Simulation summary

Ga4N3Sb (P3m1, No. 156), at 0.5 GPa | r2SCAN meta-GGA | near-Fermi-level density of states (DOS, window half-width ≈ 0.2 eV) 0.127 states/eV per atom
ScBN2 (P4/mmm) | DFT (PBEsol) (remark: doubtful) | near-Fermi-level density of states (DOS, window half-width ≈ 0.2 eV) 0.157 states/eV per atom
La2Co2O3Se2 (I4/mmm), no spin | DFT (PBE) (remark: doubtful) | near-Fermi-level density of states (DOS, window half-width ≈ 0.2 eV) 0.448 states/eV per atom
V3MoO6 (R3, No. 146) | DFT-LDA | near-Fermi-level density of states (DOS, window half-width ≈ 0.2 eV) 0.551 states/eV per atom | spin polarization around the Fermi energy 65.96 % | max. atomic spin moment ms 1.011 μ_B
Sn2GeGa (Cm, No. 8) | DFT (PBEsol) | near-Fermi-level density of states (DOS, window half-width ≈ 0.2 eV) 0.423 states/eV per atom | mean Fermi velocity ⟨vF⟩ 9.384 10⁵ m/s
fcc Pt | DFT (PBEsol) | near-Fermi-level density of states (DOS, window half-width ≈ 0.2 eV) 1.791 states/eV per atom | mean Fermi velocity ⟨vF⟩ 4.367 10⁵ m/s | shear modulus (VRH average) 66.02 GPa | Hill-averaged Young's modulus 184.1 GPa | C11 358.3 GPa | C12 255.6 GPa [experiment: shear modulus 64.2 GPa, Young's modulus 170 GPa (fcc), C11 347 GPa (cubic, single crystal, 298 K), C12 250 GPa (single crystal)]
Na2ScBiSb (P4/nmm, No. 129) | rVV10 | near-Fermi-level density of states (DOS, window half-width ≈ 0.2 eV) 0.784 states/eV per atom
LiAgNiTe2 (C2/m) | DFT (PBE) | near-Fermi-level density of states (DOS, window half-width ≈ 0.2 eV) 0.575 states/eV per atom